DFT results

r2SCAN run on TaNiSi (P-62m), (10-10) surface, 5.3 Å film finished: mean nearest-neighbour distance = 2.407 Å, slab thickness between the outermost nuclei = 4.080 Å, separation of the closest pair of atoms = 2.325 Å
HSE06 run on In5BN3P3 (P3m1) finished: bulk elastic modulus = 102 GPa
HSE06 run on (001)-oriented orthorhombic AlTaB surface (Cmcm, No. 63), 4.6 Å thick film (remark: doubtful) finished: density of states N(E) averaged over approximately EF ± 0.2 eV = 0.278 states/eV per atom
r2SCAN run on (11-20)-oriented hexagonal BiSnAu2 surface (P-6m2, No. 187), 6.7 Å thick film finished: mean nearest-neighbour distance = 2.819 Å, slab thickness between the outermost nuclei = 4.745 Å, separation of the closest pair of atoms = 2.764 Å
r2SCAN run on TaRhAl2 (P4/mmm), (110) surface, 16.5 Å film finished: surface energy σ = 2.18 J/m²
r2SCAN run on FeNiSe4 (P21/c) finished: density of states N(E) averaged over approximately EF ± 0.4 eV = 0.280 states/eV per atom, spin polarization near EF = -9.82 %, maximum spin magnetic moment on a single atom = 0.968 Bohr magnetons
r²SCAN+SOC run on (10-10)-oriented trigonal GaRu3Ti2 surface (P-3m1, No. 164), 7.4 Å thick film (remark: doubtful: it includes the strain energy of another functional's geometry) finished: surface energy σ = 2.76 J/m²
B3LYP run on Rb2KYF6 (P21/c), neutral K interstitial, 40-atom cell (remark: doubtful) finished: net spin magnetic moment per cell = 0.000 Bohr magnetons, maximum spin magnetic moment on a single atom = 0.000 Bohr magnetons
BLYP+D3(BJ) run on rhombohedral Ga4InP5 (R3m, No. 160), Vac_P[0] (site 5 of 5), 30-atom supercell, referenced to the pure elements (remark: doubtful: it includes the strain energy of another functional's geometry) finished: ΔEf = 2.98 eV
HSE06 run on (110)-oriented monoclinic Al7Ti3 surface (C2/m, No. 12), 3.7 Å thick film finished: computed bandgap energy = 0.00 eV
PBEsol run on (0001)-oriented hcp Co surface (P6_3/mmc, No. 194), 9.9 Å thick film finished: computed bandgap energy = 0.00 eV [lab value: bulk Co (P63/mmc): band gap = 0 eV (a metal, no gap)]
LDA run on monoclinic PtHf2Se4TeS (Cm, No. 8) (remark: doubtful: it includes the strain energy of another functional's geometry) finished: alloy formation enthalpy from the Cm parent compounds Hf2PtSe4Te2 and Hf2PtSe4S2 = -20.60 meV per atom
LDA run on (110)-oriented tetragonal RhCr surface (P4/mmm, No. 123), 5.5 Å thick film finished: computed bandgap energy = 0.00 eV
HSE06 run on monoclinic Ga8In2P5Sb5 (Cm, No. 8), P_In[0] (next to 2 P and 2 Sb), 40-atom supercell, referenced to the pure elements finished: ΔEf = 2.11 eV
HISS+SOC run on (010)-oriented monoclinic B3PAsSb surface (Cm, No. 8), 8.5 Å thick film finished: computed Eg^dir = 1.787 eV
HISS run on trigonal GaIn5TeSe5 (P3m1, No. 156), Ge_Ga, sublattice concentration 1/4 (remark: doubtful) finished: net spin magnetic moment per cell = 0.500 Bohr magnetons, maximum spin magnetic moment on a single atom = 0.092 Bohr magnetons
PBEsol run on A-type Y2O3 (P-3m1), (10-11) surface, 16.6 Å film finished: surface energy σ = 1.98 J/m² [lab value: Y2O3 (cubic, Ia-3): mean surface energy = 1.66 J/m² (surface enthalpy)]
PET-OMat-S (machine-learned potential) run on triclinic PtNi3Rh6Ir4 (P1, No. 1) finished: Hill shear modulus = 131.2 GPa, aggregate Young's modulus Y (VRH) = 337.0 GPa, ω_max(Γ) of the simulation cell = 236.5 cm⁻¹, alloy formation enthalpy from the C2/m parent compounds Ir2Rh3Pt2 and Ir2Rh3Ni2 = 2.061 meV per atom, Voigt-Reuss-Hill Poisson ratio ν_VRH = 0.284, aggregate compressional wave velocity VP = 5.342 km/s
r2SCAN run on (110)-oriented tetragonal Co2ZrY surface (P4/mmm, No. 123), 6.8 Å thick film finished: density of states N(E) averaged over approximately EF ± 0.2 eV = 0.836 states/eV per atom, spin polarization near EF = -19.11 %
HSE06 run on Ga6Se5S, Te substituting for Se (site 4 of 5) in a sheet, 1 in 15 (remark: doubtful) finished: E_vac − E_CBM = 3.43 eV
PBEsol run on tetragonal TiCs2Br5I (I4mm, No. 107) finished: computed Eg^dir = 1.152 eV
HSE12 run on Sn3S4Se2, 2D form (remark: doubtful) finished: E_vac − E_CBM = 4.79 eV
HSE06 run on hexagonal IrLa6Te2 (P-62m, No. 189) finished: computed bandgap energy = 0.00 eV
PBEsol run on VNb4O12 (P1), Mo substituting for Nb (site 2 of 4), 1 in 8 finished: substitution energy = 2.97 eV
LDA run on Mg8PdAu2 (Immm), (001) surface, 12.5 Å film finished: WF = 3.50 eV
PBEsol run on Rb2Zn3O4 (C2/c), neutral Zn vacancy (site 1 of 2), 36-atom cell (remark: doubtful: the moment doesn't fit the electron count, so bands are partly filled on this k-mesh) finished: net spin magnetic moment per cell = 1.673 Bohr magnetons, maximum spin magnetic moment on a single atom = 0.168 Bohr magnetons
PBEsol run on Ag2ClBr (Fmm2) finished: volume = 29.9 Å³/atom
HSE12 run on (100)-oriented triclinic ScSeS surface (P-1, No. 2), 3.7 Å thick film (remark: doubtful: it includes the strain energy of another functional's geometry) finished: surface energy σ = 0.55 J/m²
LDA run on rhombohedral Al2Au4ScMg (R-3m, No. 166) finished: density of states N(E) averaged over approximately EF ± 0.4 eV = 0.395 states/eV per atom
r2SCAN run on (110)-oriented tetragonal PdRuZr2 surface (P4/mmm, No. 123), 6.8 Å thick film finished: WF = 3.98 eV
r²SCAN+SOC run on (100)-oriented orthorhombic Mo3W2Nb surface (Cmmm, No. 65), 9.0 Å thick film finished: surface energy σ = 3.07 J/m²
mBEEF run on trigonal Au2Ni7 (P-31m, No. 162), Ni_Au[0], calculated in a cell of 27 atoms (remark: doubtful: the cells may be in different spin or electronic states, so their differences needn't come from the stated change) finished: density of states N(E) averaged over approximately EF ± 0.4 eV = 0.781 states/eV per atom, spin polarization near EF = -63.90 %, net spin magnetic moment per cell = 18.61 Bohr magnetons, maximum spin magnetic moment on a single atom = 0.984 Bohr magnetons